Computed values

Crystal	Symmetry	Case	Functional	Remark	Result
Pd3Pt4CoSi8	Pm, monoclinic	uniaxial ε_[100] = +3.6%, ε_⊥ = 0	r2SCAN	-	average nearest-neighbour interatomic distance 2.398 Å; shortest Si–neighbor distance in the first coordination shell 2.322 Å; d_max from Si to its first coordination shell 2.875 Å
NbTaO5	Pm, monoclinic	(001) in-plane biaxial strain of +1.5%, no out-of-plane cell relaxation	PBEsol	-	average nearest-neighbour interatomic distance 1.946 Å; shortest Nb–neighbor distance in the first coordination shell 1.877 Å; d_max from Nb to its first coordination shell 2.240 Å
MnTiO2Br2	-	sheet	PBEsol	-	average nearest-neighbour interatomic distance 2.159 Å; thickness between the outermost atoms 5.659 Å; lattice parameter along the a axis 3.413 Å; b-axis lattice constant 3.767 Å; mean distance d_avg of the 6 nearest atoms from the Mn site 2.308 Å
Nb3Sb	Pm-3n	+1.6% uniaxial strain along [001], other dimensions held	PBE	-	average nearest-neighbour interatomic distance 2.727 Å; shortest Nb–neighbor distance in the first coordination shell 2.634 Å; d_max from Nb to its first coordination shell 3.274 Å
Si7C	P-43m	on the lattice of Ge7C	PBEsol	-	average nearest-neighbour interatomic distance 2.228 Å; average Si-site bond length (first coordination sphere) 2.346 Å
InSc2YN4	I4/mmm, tetragonal	+4.5% shear, axes [110] and [001]	r2SCAN	-	average nearest-neighbour interatomic distance 2.311 Å; shortest In–neighbor distance in the first coordination shell 2.307 Å; d_max from In to its first coordination shell 2.337 Å
ZrBa2GeO6	Amm2, orthorhombic	lattice parameters set to Pb2ZrGeO6 values	PBEsol	-	average nearest-neighbour interatomic distance 2.065 Å; mean distance d_avg of the 5 nearest atoms from the Ba site 2.788 Å
NiMn	R-3m, rhombohedral	lattice parameters set to RuNi values	PBEsol	-	average nearest-neighbour interatomic distance 2.557 Å; mean distance d_avg of the 12 nearest atoms from the Mn site 2.572 Å
TiCo6Ge6	P6/mmm	-4.5% biaxial strain in the (0001) plane, other dimensions held	PBEsol	-	average nearest-neighbour interatomic distance 2.377 Å; shortest Co–neighbor distance in the first coordination shell 2.339 Å; d_max from Co to its first coordination shell 2.459 Å
AuCl	-	2D slab, strained -0.5% along both in-plane axes	PBE	doubtful	average nearest-neighbour interatomic distance 2.367 Å; thickness between the outermost atoms 3.617 Å; shortest Cl–neighbor distance in the first coordination shell 2.367 Å; d_max from Cl to its first coordination shell 2.367 Å
NbSeI2	-	2D slab, strained +1.2% along both in-plane axes	PBEsol	-	average nearest-neighbour interatomic distance 2.559 Å; thickness between the outermost atoms 4.438 Å; shortest Se–neighbor distance in the first coordination shell 2.299 Å; d_max from Se to its first coordination shell 2.299 Å
HgMn2Si	Pmmm, orthorhombic	lattice parameters set to Mn2HgGe values	PBE	-	average nearest-neighbour interatomic distance 2.642 Å; mean distance d_avg of the 10 nearest atoms from the Si site 2.637 Å
Ni2SeO	P4/mmm, tetragonal	lattice parameters set to Ni2SO values	PBEsol	-	average nearest-neighbour interatomic distance 2.187 Å; mean distance d_avg of the 6 nearest atoms from the Se site 2.208 Å
MoNaO2	R-3m, rhombohedral	(11-20) in-plane biaxial strain of +1.5%, no out-of-plane cell relaxation	PBEsol	-	average nearest-neighbour interatomic distance 2.174 Å; shortest O–neighbor distance in the first coordination shell 2.127 Å; d_max from O to its first coordination shell 2.334 Å
ordered Ba0.5Sr0.5TiO3	P4/mmm, tetragonal	(100) in-plane biaxial strain of +2.4%, no out-of-plane cell relaxation	PBEsol	-	average nearest-neighbour interatomic distance 2.151 Å; shortest Ti–neighbor distance in the first coordination shell 1.967 Å; d_max from Ti to its first coordination shell 2.054 Å
TaHfSi4	F222, orthorhombic	+1.2% shear, axes [100] and [010]	PBE	-	average nearest-neighbour interatomic distance 2.594 Å; shortest Si–neighbor distance in the first coordination shell 2.566 Å; d_max from Si to its first coordination shell 3.320 Å
GaNaSeTe	P63mc, hexagonal	lattice parameters set to InGaSeTe values	r2SCAN+D3(BJ)	-	average nearest-neighbour interatomic distance 2.744 Å; mean distance d_avg of the 4 nearest atoms from the Na site 2.973 Å
ordered In0.25Ga0.75P	R3m, rhombohedral	uniaxial ε_[1-100] = +2.4%, ε_⊥ = 0	PBE	-	average nearest-neighbour interatomic distance 2.411 Å; shortest P–neighbor distance in the first coordination shell 2.382 Å; d_max from P to its first coordination shell 2.581 Å
In8CuAg3	C222, orthorhombic	(001) in-plane biaxial strain of -4.5%, no out-of-plane cell relaxation	r2SCAN	-	average nearest-neighbour interatomic distance 2.768 Å; shortest In–neighbor distance in the first coordination shell 2.808 Å; d_max from In to its first coordination shell 3.789 Å
ordered WS1.5Se0.5	P-3m1, trigonal	(0001) in-plane biaxial strain of +2.4%, no out-of-plane cell relaxation	PBE+D3(BJ)	-	average nearest-neighbour interatomic distance 2.447 Å; shortest Se–neighbor distance in the first coordination shell 2.538 Å; d_max from Se to its first coordination shell 2.538 Å
Ba2ZrTiO6	Fm-3m	-3.6% uniaxial strain along [001], other dimensions held	PBEsol	-	average nearest-neighbour interatomic distance 2.133 Å; shortest Ti–neighbor distance in the first coordination shell 1.901 Å; d_max from Ti to its first coordination shell 1.983 Å
PrOCl	P4/nmm, tetragonal	(001) in-plane biaxial strain of +3%, no out-of-plane cell relaxation	LDA	-	average nearest-neighbour interatomic distance 2.572 Å; shortest O–neighbor distance in the first coordination shell 2.322 Å; d_max from O to its first coordination shell 2.322 Å
Pt2GeSi	Pmc21	+1.6% uniaxial strain along [100], other dimensions held	PBEsol	-	average nearest-neighbour interatomic distance 2.443 Å; shortest Pt–neighbor distance in the first coordination shell 2.402 Å; d_max from Pt to its first coordination shell 2.962 Å
ScCuPCl	R3m, rhombohedral	lattice parameters set to CuScAsCl values	PBE+D3(BJ)	-	average nearest-neighbour interatomic distance 2.386 Å; mean distance d_avg of the 4 nearest atoms from the P site 2.307 Å
ordered MgGe0.5Si0.5O3	R3, rhombohedral	(0001) in-plane biaxial strain of +2%, no out-of-plane cell relaxation	PBEsol	-	average nearest-neighbour interatomic distance 1.876 Å; shortest Si–neighbor distance in the first coordination shell 1.797 Å; d_max from Si to its first coordination shell 1.862 Å
Ti4Si3Ge	P2/m	+1.5% uniaxial strain along [100], other dimensions held	PBE	-	average nearest-neighbour interatomic distance 2.621 Å; shortest Si–neighbor distance in the first coordination shell 2.597 Å; d_max from Si to its first coordination shell 3.074 Å
Mo3WNb3	R3m, rhombohedral	(0001) in-plane biaxial strain of +3%, no out-of-plane cell relaxation	r2SCAN	-	average nearest-neighbour interatomic distance 2.735 Å; shortest Nb–neighbor distance in the first coordination shell 2.748 Å; d_max from Nb to its first coordination shell 3.169 Å
SnCa2O4	Pbam, orthorhombic	+2.4% shear, axes [100] and [010]	PBEsol	-	average nearest-neighbour interatomic distance 2.154 Å; shortest Ca–neighbor distance in the first coordination shell 2.322 Å; d_max from Ca to its first coordination shell 2.786 Å
BiAlO3	R-3, rhombohedral	(0001) in-plane biaxial strain of +2.4%, no out-of-plane cell relaxation	PBE+D3(BJ)	-	average nearest-neighbour interatomic distance 1.973 Å; shortest Bi–neighbor distance in the first coordination shell 2.122 Å; d_max from Bi to its first coordination shell 2.122 Å
Zn2MgO3	P3m1, trigonal	(0001) in-plane biaxial strain of +2.25%, no out-of-plane cell relaxation	PBE	-	average nearest-neighbour interatomic distance 2.029 Å; shortest Zn–neighbor distance in the first coordination shell 2.034 Å; d_max from Zn to its first coordination shell 2.046 Å
SrCsBr3	Pnma, orthorhombic	(001) in-plane biaxial strain of +3%, no out-of-plane cell relaxation	PBE	-	average nearest-neighbour interatomic distance 3.243 Å; shortest Cs–neighbor distance in the first coordination shell 3.805 Å; d_max from Cs to its first coordination shell 4.229 Å
TiCuRbN2	P-4m2, tetragonal	uniaxial ε_[001] = +1.5%, ε_⊥ = 0	PBEsol	-	average nearest-neighbour interatomic distance 2.196 Å; shortest Cu–neighbor distance in the first coordination shell 2.013 Å; d_max from Cu to its first coordination shell 2.013 Å